Computed values

We ran r2SCAN+rVV10//rev-vdW-DF2 on CH₃CH(CH₃)OH* dissociation to CH₃CH(CH₃)O* + H* on Cl/Ru(0001) with 5.9 Cl atoms/nm² (1.02 nm² cell) (remark: the same calculation in rev-vdW-DF2 missed its lab check on clean surfaces' barriers; any barrier to entering the layer is left out) and found that its TS energy vs. gas-phase reactant is -0.08 eV.
We ran DD-PBE0 on interstitial hydrogen in amorphous SnO₂ (mean over sites) (remark: a learned potential made the glass; leaves out levels buried in the valence band, so may be too shallow) and found that its filled Kohn-Sham level of H relative to the conduction band minimum, charge -1 is -2.29 eV.
We ran optB88-vdW//rev-vdW-DF2 on the reaction Rh(acac)(cod)* → Rh(cod)* + acac* on Rh(111) precovered with 2.5 CH3 per nm² (1.57 nm² cell, acac: acetylacetonate, cod: 1,5-cyclooctadiene) (remark: the same calculation in rev-vdW-DF2 missed its lab check on clean surfaces' barriers; the layer rearranges into a higher form than its reference, and a lower one may exist; the search may have missed a lower arrangement of the layer; DFT didn't follow the whole path; the clean surface's value is doubtful) and found that its ΔΔE_TS (covered − clean, each vs. gas phase) is -0.21 eV.
When the aqueous-phase attack of the H₂F₃⁻ ion that cleaves the Si–N bond of Si(NHSiH₃)(OH)₂-NHSiH₃ (a cluster representing silicon nitride) (3 further explicit waters, etchant at 1 mol/L, associative path) is calculated with LC-ωPBE-D3(BJ)/SMD//B3LYP-D4 (remark: this method missed its lab check), the ΔG of the reactant complex vs. separated reactants (25 °C) is 16.8 kJ mol⁻¹, the Gibbs free energy of the first transition state (Si-F bond formation and H transfer) relative to the separated reactants at 25 °C is 57.8 kJ mol⁻¹, the Gibbs energy of the addition intermediate at 25 °C measured from the isolated reactants is -4.7 kJ mol⁻¹, the ΔG of TS2 vs. separated reactants (Si–N cleavage, 25 °C) is 8.8 kJ mol⁻¹ and the ΔG of the product complex vs. separated reactants (25 °C) is -40.9 kJ mol⁻¹.
When an O atom (bonded to 2 In, 1 Ga and 1 Zn; 3.51 Å from the defect) at an O vacancy (charge 0; the missing O was bonded to 1 In, 1 Ga and 1 Zn; nearest metals Zn at 1.5 Å, Ga at 1.7 Å, In at 2.5 Å, In at 3.1 Å and Ga at 3.4 Å) in amorphous indium gallium zinc oxide with an atomic ratio of In:Ga:Zn = 3:2:1 is calculated with r2SCAN (remark: such values missed their lab check; a learned potential made the glass), the ¹⁷O C_Q is -2.92 MHz and the quadrupolar asymmetry is 0.81.
We ran r2SCAN on HSE06 geometries on the complex formed by sodium in an interstitial position and aluminum incorporated on the silicon sublattice (Naᵢ–Al_Si) in low quartz (SiO₂) (charge +1, spin 1/2, about C1 symmetry, nucleus: O with 1 Si at 1.68 Å and 1 Al at 1.81 Å, with the most spin) (remark: HSE06, which gave the structure, may spread the hole too far; in a test radical the isotropic part was over 25% off the all-electron value) and found that its ¹⁷O Fermi contact term is -65.4 MHz and its anisotropic ¹⁷O hyperfine coupling constant b (A∥ = a + 2b) is -84.0 MHz.
When a T-phase (P4mm) KNbO₃ (001) layer between two grounded Rh (001) contacts (16 cation planes thick, ending in NbO2 below and KO above, fcc Rh strained to fit the film, abrupt single-domain model, polarized toward the top interface) is calculated with r2SCAN+rVV10 (remark: not checked against measurements; sensitive to the k-mesh; a band edge is near the Fermi level in r2SCAN+rVV10, so carriers may spill into the film), the electric displacement field at the center of the film is 35.9 μC cm⁻².
When a surface Hf atom (bonded to 5 O, and to 2 O of the adsorbate; 1.3 Å below the adsorbate-free surface's top heavy atom) beside reacted CO2 (turned into CH2NO2 (with NH2 from the slab, on Hf)) on aminated monoclinic HfO2(001), with 3.8 bridging NH2 and 3.8 bridging OH per nm² (coverage 0.95 per nm²) is calculated with r2SCAN on r2SCAN+rVV10 geometries (remark: the surface is metastable, as it has a lower form; other products may be lower), the initial-state Bader charge of Hf (no core hole) is 2.62 e and the Bader charge of Hf with the core hole (hole charge included) is 2.76 e.
When a Ga atom (bonded to 4 O; 3.40 Å from the defect) at an O vacancy holding one H (charge -1; as H on metal; the missing O was bonded to 1 In and 2 Ga; nearest metals Ga at 1.6 Å, In at 1.7 Å, Ga at 2.2 Å, Ga at 3.3 Å and In at 3.4 Å) in amorphous In-Ga oxide (In:Ga = 1:5) is calculated with r2SCAN (remark: not checked against measurements; a learned potential made the glass; metals trap two of the electrons, and in HSE06 such forms are almost never as stable as charge +1; includes a lasting rearrangement of the glass; without the cell's charged background, about 0.2 eV higher per unit of positive charge; with the core hole its sign may differ), the ΔEB(Ga 1s, initial state) with respect to the pristine-film Ga average is 0.01 eV and the initial-state Ga 1s core-level shift (CLS) from the same atom's binding energy in the pristine structure is 0.12 eV.
We ran r2SCAN on the complex formed by silicon incorporated on the lanthanum sublattice and nitrogen incorporated on the oxygen sublattice (Si_La–N_O) in A-type La₂O₃ (charge -2, at a 6-fold site of O, C1 but nearly Cs symmetry, local vibrational mode: the 3rd highest of 3, mainly a stretch of O-Si) (remark: its lab check passed, but had no case like this) and found that its ²⁸Si→³⁰Si isotope shift of the harmonic frequency for the defect's Si atom is -6.1 cm-1 and its harmonic isotopic shift on replacing ¹⁶O with ¹⁸O at a site 1.76 Å from the defect's Si is -15.4 cm-1.
We ran ωB97M-V/C-PCM//B3LYP-D4 on the OH⁻-induced splitting of the Si–Si linkage in SiH(SiH₃)F-SiH₃ (a molecular model of silicon) in water with N(CH₃)₄⁺ present (3 further explicit waters, etchant at 1 mol/L, its parts already together, associative path) (remark: this method missed its lab check; the change with temperature is unreliable) and found that its log10 k (Eyring, per bond, k in s⁻¹, 80 °C, 1 M preassociated etchant) is 6.5.
When a single Bi adatom on clean tetragonal W₂N(001) (β-Mo₂N structure) is calculated with transition-state theory on rev-vdW-DF2 (remark: the same calculation in r2SCAN+rVV10 missed its lab check on barriers; the surface is metastable, as it has a lower form), the hop frequency per pathway in the easiest direction at 25 °C is 1.1e-13 s⁻¹, the hop frequency per pathway in the easiest direction at 100 °C is 1.4e-08 s⁻¹, the hop frequency per pathway in the easiest direction at 250 °C is 0.0090 s⁻¹ and the hop frequency per pathway in the easiest direction at 400 °C is 15 s⁻¹.
We ran rev-vdW-DF2 on the band of the symmetric N-H stretch of weakly hydrogen-bonded NH2 bonded to Si (5 modes per cell) at the reacting site after the step N-H* + MoF6 → N-MoF5* + HF on β-Si3N4(0001) with 6.0 NH2 and 6.0 NH per nm² (1.5 nm² cell) (remark: other bonds also changed, which the equation doesn't show; the product may have lower forms) and found that its average length of the stretching bonds is 1.022 Å.
We ran r2SCAN with semicore states on an O atom (bonded to 1 Ga and 3 Zn at 1.85 to 2.12 Å) in a-Ga-Zn-O (cation ratio Ga:Zn = 1:2) (defect-free, quenched sample 6) (remark: such values missed their lab check; a learned potential made the glass) and found that its ¹⁷O C_Q is 3.18 MHz.
We ran r2SCAN on an O atom (bonded to 4 In; 2.95 Å from the defect) at an O vacancy holding two H (charge +2; as one H on metal and a hydroxyl; the missing O was bonded to 1 In and 2 Ga; nearest metals Ga at 1.9 Å, In at 1.9 Å, Ga at 3.1 Å, Ga at 3.2 Å and Ga at 3.6 Å) in amorphous In-Ga-Zn oxide (In:Ga:Zn = 2:3:1) (remark: not checked against measurements; a learned potential made the glass; includes a lasting rearrangement of the glass; without the cell's charged background, about 0.2 eV higher per unit of positive charge; with the core hole its sign may differ) and found that its ΔEB(O 1s, initial state) with respect to the pristine-film O average is 0.17 eV and its initial-state O 1s core-level shift (CLS) from the same atom's binding energy in the pristine structure is 0.11 eV.
We ran PBEsol on HSE06 geometries on W on Ti's site in tetragonal SrTiO3 (space group I4/mcm) (charge +1, spin 1/2, about C1 symmetry, nucleus: O with 1 Ti at 1.96 Å, 1 W at 1.97 Å and 2 Sr at 2.72 to 2.81 Å, 1.97 Å from the atom with the most spin) (remark: some of the distortion may be the host's own) and found that its ¹⁷O Fermi contact term is 2.70 MHz, its anisotropic ¹⁷O hyperfine coupling constant b (A∥ = a + 2b) is -0.99 MHz, its nuclear quadrupole coupling constant of ¹⁷O is -1.09 MHz and its Voronoi spin population of the atom is 0.016 electrons.
We ran r2SCAN+rVV10 on lone In atom on a substrate-free pristine 1H-WSe₂ single layer (at its deepest site) and found that its atom-to-midplane distance of the sheet is 4.11 Å, its electrons lost by In according to Bader charge analysis is 0.44 e, its m_Hirshfeld(In) is 0.34 μ_B, its net spin moment is 1 μ_B and its r_min(In–Se) is 2.97 Å.
We ran rev-vdW-DF2 on adsorbed OH on Mo(110) with preadsorbed (CH₃)₃CN at 2.9 per nm² (1.75 nm² cell) and found that its minimum adsorbate–surface O–Mo distance is 2.14 Å and its adsorbate O–H bond length is 0.97 Å.
When a single H adatom on the uncovered anatase TiO₂(101) surface is calculated with PBEsol (remark: not checked against measurements), the atomic adsorption energy with respect to the isolated atom (negative means binding) is -2.441 eV.
We ran r2SCAN ΔSCF on r2SCAN+rVV10 geometries on a C atom (bonded to 3 H and N; C-N 1.48 Å; one of 2 alike) of intact adsorbed AlH3(NMe3) on Ir(111) with one fcc-bound O atom per four top-layer Ir atoms (2×2 periodicity) (coverage 0.98 per nm²) (remark: its lab check passed, but had no case like this; at best metastable, as a reacted form is lower) and found that its BE(C 1s) relative to the Fermi edge with single-line experimental calibration is 284.87 eV.
We ran optB88-vdW on rev-vdW-DF2 geometries on an ordered monolayer of the alkene C8H3F5 (Si-H* + R-CH=CH2 → Si-CH2CH2R*, R = pentafluorophenyl) on H-terminated Si(111) (one H per surface Si atom) (3.91 molecules per nm², 2 per cell) (remark: not checked against measurements) and found that its reaction energy per molecule relative to the uncoated surface and gas-phase molecules (negative = favorable) is -2.04 eV.
When an O atom (of a hydroxyl; neighbours Ga at 1.90 Å (which has 4 O), Ga at 2.15 Å (6 O), In at 2.59 Å (5 O); H at 0.986 Å; 0.99 Å from the defect) at interstitial H (charge +1; as a hydroxyl; nearest metals Ga at 2.3 Å, Ga at 2.7 Å, In at 2.7 Å, Ga at 2.8 Å and Ga at 2.9 Å) in a-In-Ga-O (cation ratio In:Ga = 1:2) (1 eV broadening, energy scale calibrated to ZnO's measured peak) is calculated with LAK with a full core hole on r2SCAN geometries (remark: such values missed their lab check; a learned potential made the glass; includes a lasting rearrangement of the glass), the O K-edge XANES onset energy at σ = 0.25 Mb is 533.67 eV, the centre of gravity of the oxygen K-edge X-ray absorption spectrum over 528–548 eV is 539.70 eV, the O K-edge XAS peak position (1st of 4 peaks) is 535.2 eV, the O K-edge absorption peak energy (2nd of 4 peaks) is 537.3 eV, the O K-edge absorption peak energy (3rd of 4 peaks) is 539.0 eV and the energy position of peak 4 of 4 in the O K-edge X-ray absorption near-edge structure is 540.3 eV.
We ran DD-r2SCAN on the complex formed by tin incorporated on the gallium sublattice and lithium incorporated on the gallium sublattice (Sn_Ga–Li_Ga) in beta-Ga₂O₃ (space group C2/m, #12) (in its lowest form at each charge) (remark: not checked against measurements) and found that its relaxation volume ΔV_rel of the 0 charge state is 8.5 Å^3.
We ran HSE06 on r2SCAN geometries on an O atom (bonded to 4 In; 3.99 Å from the defect) at an O vacancy holding one H (charge +1; as H on metal; the missing O was bonded to 4 In; nearest metals In at 2.2 Å, In at 2.4 Å, In at 2.6 Å, In at 2.7 Å and Ga at 2.9 Å) in a-In-Ga-O (cation ratio In:Ga = 3:1) (remark: such values missed their lab check; a learned potential made the glass) and found that its ¹⁷O C_Q is -3.07 MHz.
When the fourth transition state in the aqueous cleavage of the Si-O bond of Si(OSiH3)2(O⁻)-OSiH3 (a cluster model of SiO2 in an alkali) by acid hydrolysis with H3O⁺ (3 further explicit waters, etchant at 1 mol/L, associative path; at this point: Si-O breaks) is calculated with ωB97M-V/SMD//B3LYP-D4, the bond order (Wiberg) of the Si–O linkage to the departing fragment is 0.19, the q_IAO(central Si) is 1.91 e and the IAO-derived partial atomic charge on the O being displaced is -0.87 e.
We ran DD-PBE0 on HSE06 geometries on the complex formed by the silicon vacancy and vanadium incorporated on the silicon sublattice in 4H-SiC (4H polytype, charge -1, spin 1, on the hexagonal site of Si and the quasi-cubic site of Si, about Cs symmetry, nucleus: Si with 4 C at 1.84 to 1.90 Å, 1.84 Å from the atom with the most spin, mean of 2 alike) (remark: the isotropic part lacks core polarization) and found that its isotropic hyperfine constant a(²⁹Si) is 11.4 MHz and its axial spin-dipolar term b of the ²⁹Si A-tensor (A∥ = a_iso + 2b) is -0.44 MHz.
When the reaction ScCp3* → Sc(cyclo[CCHCHCHCH])Cp2* + H* on Al/Sc-terminated Al3Sc(111) precovered with 15.3 Al per nm² (2.03 nm² cell) is calculated with harmonic transition-state theory on rev-vdW-DF2 (remark: this method missed its lab check on clean surfaces' barriers; the surface itself rearranges; the barrier may be too high, as the path starts above the reactants' lowest state; a lower path, on which other bonds change too, may exist; the barrier may be too low, as DFT didn't follow the whole path; may be too fast, as any rise to the separated fragments isn't counted), the 200 °C forward rate constant, log10(k/s⁻¹) is 4.1, the 300 °C forward rate constant, log10(k/s⁻¹) is 5.5 and the 400 °C forward rate constant, log10(k/s⁻¹) is 6.5.
When the aqueous conversion of [Mg(C2H4NO2)(OH)(H2O)3] (octahedral, singlet, ligand bound by 1 amine N and 1 carboxyl O) to [Mg(C2H4NO2)(OH)(H2O)2] (trigonal bipyramidal, singlet, ligand bound by 1 amine N and 1 carboxyl O) (balanced by liquid water; ligand, in any protonation state: glycinate) is calculated with ωB97M-V/SMD//B3LYP-D4 with no outer waters (remark: not checked against measurements), the standard Gibbs energy change at 25 °C is -1.9 kJ mol⁻¹.
We ran r2SCAN+rVV10 with HSE06 band edges on carbon incorporated on the antimony sublattice (C_Sb) in orthorhombic Sb₂S₃ (on the 4c site with 5 S neighbours at a mean 2.70 Å, in the growth that favours it most, with chemical potentials relative to the elements of 0 eV for C and -0.8 eV for Sb) (remark: not checked against measurements) and found that its defect formation energy at the valence band maximum (q = +1) is 1.20 eV, its defect formation energy at the valence band maximum (q = 0) is 2.50 eV, its defect formation energy at the valence band maximum (q = -1) is 4.05 eV and its energy of defect formation with the Fermi level at the gap centre is 2.12 eV.
We ran r2SCAN+rVV10 on r2SCAN geometries on one impact of a neutral 35 eV Ar atom on reconstructed amorphous Al₂O₃ with F (incident along the normal, aimed at a point 0.1 Å from the middle of the widest gap between the top atoms, on a line that passes 0.39 Å from Al 1.4 Å below the top and 1.55 Å from O 0.9 Å below the top, slab at 0 K, at the moment of the greatest force on the projectile) (remark: not checked against measurements; one trajectory, not a mean; a learned potential made the glass) and found that its potential energy change ΔE_pot from the resting slab and far-off projectile is 18.40 eV.
We ran r2SCAN on an In atom (bonded to 5 O; to 6 O without the defect; 2.35 Å from the defect) at an O vacancy holding one H (charge +1; as H on metal; the missing O was bonded to 3 In; nearest metals In at 2.0 Å, In at 2.3 Å, In at 2.3 Å, Zn at 3.0 Å and In at 3.4 Å) in a-In-Zn-O (cation ratio In:Zn = 5:1) (remark: not checked against measurements; a learned potential made the glass; without the cell's charged background, about 0.2 eV higher per unit of positive charge; with the core hole its sign may differ) and found that its ΔEB(In 1s, initial state) with respect to the pristine-film In average is 0.11 eV and its initial-state In 1s core-level shift (CLS) from the same atom's binding energy in the pristine structure is 0.66 eV.
We ran HSE06+D3(BJ) on a Mo vacancy near the interface of h-BN on monolayer MoS₂ (3.1 Å into the monolayer MoS2 from interface 2, at a site bonded to 6 S) (remark: one site in one model; one charge is only metastable; includes a wider rearrangement of the stack; the carrier is trapped on other atoms nearby; not converged with the cell's size; this method missed its lab check) and found that its ΔQ (-2/-3) is 1.4 amu^½ Å.